TbCd3 (P63/mmc, No. 194) / r2SCAN meta-GGA (remark: 4f moments left out) / total magnetic moment per atom 0.00 μB/atom
Ag2HfF6 (P-3m1, No. 164) / DFT (PBE) / formation energy from the elements -2.46 eV atom⁻¹
Ta2NbB6 (P6/mmm, No. 191) / r2SCAN meta-GGA / modulus of rigidity 209 GPa / modulus of elasticity in tension 512 GPa
LiBO2 (lithium metaborate) (R-3, No. 148) / r2SCAN meta-GGA / total magnetic moment per atom 0.00 μB/atom